Compound  Space group  Case  Method  Remark  Result
InGaZnO4  P2/m  vacancy of In, Ga and Zn ordered in rows, charge -1, spin 1, on the In site with 6 O at a mean 2.19 Å, about C2h symmetry, nucleus: In with 6 O at 2.09 to 2.26 Å, 2.23 Å from the atom with the most spin, mean of 4 alike  DFT-HSE06  this charge is never the stable one  quadrupole coupling eQVzz/h of ¹¹⁵In 158 MHz; field-gradient asymmetry η 0.53; net spin on the atom (in its Voronoi cell) -0.005 electrons; net s spin on the atom (in its PAW sphere) -0.003 electrons; net p spin on the atom (in its PAW sphere) -0.005 electrons
a-SiO2 surface at a coverage of 4.1 OH/nm²  -  band of the O-H stretch of hydrogen-bonded OH bonded to Si (the lower in wavenumber of 2 such; one mode per cell) at the reacting site after the step O-H* + SiMe3Cl → O-SiMe3* + HCl, cell area 1.5 nm²  r2SCAN+rVV10  not checked against measurements; one small patch, and a learned potential made the glass; the product may have lower forms  infrared intensity (per cell, field normal to the surface) 0.1 km/mol